Calculated properties

[strained cells' levels (r²SCAN, without spin-orbit coupling)] chalcopyrite GaAgSe₂: holes' deformation potential = 2.7 eV